DFT results

Q: What does r2SCAN give for cubic BaZrO3 (under uniaxial strain of +1.5% in the [001] direction) (remark: doubtful)?
A: The hole mass (harmonic mean over directions) is 1.306 m_e.

Q: What does PBEsol give for Cd6S5Se (P3m1) (+1.6% biaxial strain parallel to (10-10))?
A: The hole mass (harmonic mean over directions) is 0.331 m_e, the energy relative to the unstrained cell is 2.969 meV/atom and the mean in-plane stress, positive in tension is 1.280 GPa.